First-principles data

reaction of adsorbed Zn(C₂H₅) with adsorbed RhCl(CO)₂ to form adsorbed Zn(C₂H₅)Cl and Rh(CO)₂ on Rh(111) by harmonic transition-state theory on RPBE//rev-vdW-DF2 (remark: no saddle was found on the path; a reactant or product has no intact minimum) → log10 of the forward rate constant in s⁻¹ at 200 °C, per site at unit coverages 9.4, log10 of the forward rate constant in s⁻¹ at 300 °C, per site at unit coverages 10.1, log10 of the forward rate constant in s⁻¹ at 400 °C, per site at unit coverages 10.6
aqueous-phase In–O bond scission in the In₂O₃ cluster model In(OH)₂(H₂O)-OIn(OH)₂(H₂O) by CH3COOH, 3 further explicit waters, etchant at 1 mol/L, a path on which the metal first binds the new group by LC-ωPBE-D3(BJ)/SMD//B3LYP-D4 (remark: this method missed its lab check; the metal has fewer neighbors than in many solids, so may react far more easily than its film; the metal may hold too few waters; ωB97M-V's barriers on metals are below measured ones; forms with a further bridge, which can be much lower, were left out) → Gibbs energy of activation at 25 °C taken as the largest increase from the reactants or any preceding minimum on or off the reaction path 41.8 kJ mol⁻¹, log10 of the reaction rate per bond in 1/s from the Eyring equation at 25 °C with 1 M etchant 5.5
MoIr3 (space group P63/mmc), r2SCAN structure by HSE06 + Boltzmann transport with a constant mean free path (remark: the same calculation in r2SCAN missed its lab check; a component's sign depends on the scattering that is assumed) → normal Hall coefficient at 295 K (low field along a, negative for n-type conduction) -0.433 ×10⁻¹⁰ m³/C, low-field ordinary Hall coeff. (295 K, B ∥ c, n-type negative) 1.99 ×10⁻¹⁰ m³/C, ordinary Hall effect (OHE) coefficient averaged over orientations at 295 K (weak field, negative for electrons) 0.374 ×10⁻¹⁰ m³/C
the gas-phase dissociative electron attachment e⁻ + Sn(GeH3)Cl3 → SnCl3⁻ + GeH3 by r2SCAN-D4//ωB97X-D3(BJ) (remark: not checked against measurements) → thermochemical reaction threshold ΔE(0 K) -1.50 eV
protolytic equilibrium [Ni(C₃H₂O₄)(H₂O)₄] ⇌ [Ni(C₃H₂O₄)(OH)(H₂O)₃]⁻ + H⁺ in aqueous medium, ligand, in any protonation state: malonate by PBE0-D3(BJ)/SMD//B3LYP-D4 with 12 explicit outer waters (remark: the same calculation in ωB97M-V/SMD missed its lab check; the method's mean absolute error on like measurements is 2.2 log units) → pKa value at 25 °C 7.9
a-SiO₂ with a surface OH coverage of 4.1 per nm², reaction O-H* + Mo(NtBu)2(NMe2)2 → O-Mo(NtBu)(NHtBu)(NMe2)2* (Mo(NtBu)2(NMe2)2 = bis(tert-butylimido)bis(dimethylamido)molybdenum), 1.45 nm² cell, gas at 10 Pa by transition-state theory on ωB97M-V//r2SCAN+rVV10 (remark: r2SCAN+rVV10 missed its lab check on sticking probabilities; a lower path may exist; one patch of a glass that a learned potential made; the adsorbed and transition states count from slightly different forms of the surface; the reference surface relaxed to a lower form; the slab has a lower form; with estimated vibrations) → common logarithm of the forward reaction rate coefficient (per second, from the adsorbed state) at 250 °C 7.8
sodium thallide (space group Cmcm, orthorhombic), r2SCAN structure, axes c < b < a by HSE06 → ρλ along the a axis at constant λ 30.5 ×10⁻¹⁶ Ω m², product of bulk resistivity and electron mean free path for current along b, with constant mean free path 12.8 ×10⁻¹⁶ Ω m², ρ₀λ product along c (constant mean free path approximation) 14.1 ×10⁻¹⁶ Ω m², ratio λ/⟨σ⟩ of mean free path to direction-averaged conductivity (constant λ) 16.5 ×10⁻¹⁶ Ω m²
an isolated pair of neutral He and Pb atoms, lowest electronic state found, the interaction energy over the bare nuclei's repulsion by scalar-relativistic r2SCAN (remark: not checked against measurements; lacks spin-orbit coupling, which matters here) → screening function χ at an internuclear separation of 2 Å 0.000390, screening function χ at an internuclear separation of 2.2 Å 0.000172, screening function χ at an internuclear separation of 2.4 Å 6.51e-05, screening function χ at an internuclear separation of 2.6 Å 1.62e-05
interstitial O in loosely packed, low-density amorphous InGaZnO₄ (5.24 g/cm³), at a site where it rests at charge 0 as a peroxide ion, with O bonded to Ga at 1.86 Å, In at 2.18 Å, and O bonded to Zn at 2.02 Å, In at 2.18 Å by r2SCAN (remark: a learned potential made the glass; not checked against measurements, and a related check on crystals missed; the RPA puts such levels lower in energy; one site in one model) → charge-state transition level (0/2−) under the CBM 0.73 eV
amorphous multicomponent oxide with In, Ga and Zn cations in a mole ratio of 1:1:2, Zn atom (bonded to 4 O; to 5 O without the defect; 2.42 Å from the defect) at interstitial H (charge -1; as a hydroxyl; nearest metals Zn at 2.4 Å, Zn at 2.4 Å, Zn at 2.5 Å, Ga at 2.8 Å and In at 3.0 Å) by HSE06 on r2SCAN geometries (remark: such values missed their lab check; a learned potential made the glass; it may ionize in a larger cell; metals trap two of the electrons, and in HSE06 such forms are almost never as stable as charge +1) → ⁶⁷Zn quadrupole coupling constant (C_Q) 20.5 MHz
TiZrAs (space group I4/mmm, tetragonal), r2SCAN structure by LAK → areal ballistic conductance for transport normal to the (001) plane 0.188 ×10¹⁵ S/m², areal ballistic conductance for transport normal to the (100) plane 0.528 ×10¹⁵ S/m², areal ballistic conductance for transport normal to the (110) plane 0.467 ×10¹⁵ S/m², areal ballistic conductance for transport normal to the (101) plane 0.515 ×10¹⁵ S/m², areal ballistic conductance for transport normal to the (111) plane 0.463 ×10¹⁵ S/m²
a C vacancy near the interface of SiO2 on 4H-SiC(11-20), 3.8 Å into the 4H-SiC from interface 2, at a site bonded to 4 Si by HSE06 (remark: one site in one model; shallow levels aren't counted; includes a wider rearrangement of the stack; the carrier is trapped on other atoms nearby) → thermodynamically stable charge state with E_F at the 4H-SiC valence band maximum 2 e, equilibrium charge state at E_F = E_C in 4H-SiC -2 e